Simulation summary

Crystal & Symmetry & Functional & Remark & Magnetic moment [μB/atom] \\
\hline
In12 Pr1 S36 Y11 & Pm & HSE06+D3 & 4f moments left out & 0.00 \\
Hg1 La1 Pd1 & P$\bar{6}$2m & DFT (r2SCAN) & - & 0.00 \\
Ca1 Cd8 Hg15 Mg8 S32 & I$\bar{4}$ & HSEsol & - & 0.00 \\
Ca2 Cd1 Se3 & P3m1 & r²SCAN+rVV10 & - & 0.00 \\
Co1 Li6 Ni9 O20 & C2/m & DFT (r2SCAN) & - & 0.14 \\
Al2 Mg1 Po4 & I$\bar{4}$ & r²SCAN+rVV10 & - & 0.00 \\
As1 S1 Zr1 & Immm & r²SCAN+rVV10 & - & 0.00 \\
Mg1 Mo1 Sc1 & P4/nmm & DFT (r2SCAN) & - & 0.00 \\
Al1 Cu1 Mg2 Se4 & I$\bar{4}$ & hybrid DFT (HSE06) & - & 0.00 \\
BaGa & R-3m & vdW-DF-cx & - & 0.00 \\
Ca2FeN2 & C2/m & DFT (r2SCAN) & - & 0.00 \\
Cs1 Mg4 P3 & R$\bar{3}$m & r²SCAN+rVV10 & - & 0.00 \\
In7 Ir2 Zr1 & I4/mmm & DFT (r2SCAN) & - & 0.00 \\
Sr2Pd4Zn5 & Fmmm & DFT (r2SCAN) & - & 0.00 \\
Br6 Ca1 Cs4 & R$\bar{3}$c & r²SCAN+rVV10 & - & 0.00 \\
Cu1 Pd5 Se8 & F$\bar{4}$3m & DFT (r2SCAN) & - & 0.00 \\
La3 Nb8 O24 & C2/m & DFT (r2SCAN) & - & 0.00 \\
Fe2 O13 V4 & P2$_1$/c & r²SCAN+U & - & 0.00 \\
Cs2NaVO4 & P21/m & DFT (r2SCAN) & - & 0.00 \\
As1 Na3 S3 & P2$_1$3 & r²SCAN+rVV10 & - & 0.00 \\
Cu2 Ge3 Y2 & Cmcm & r²SCAN+rVV10 & - & 0.00 \\
Al1 Mn2 Pd4 Sn1 & R$\bar{3}$m & DFT (r2SCAN) & - & 1.11 \\
As4 Cd1 Ge2 Zn1 & I$\bar{4}$ & hybrid DFT (HSE06) & - & 0.00 \\
C12 Cd11 N24 Na1 & C2/m & B3LYP & - & 0.00 \\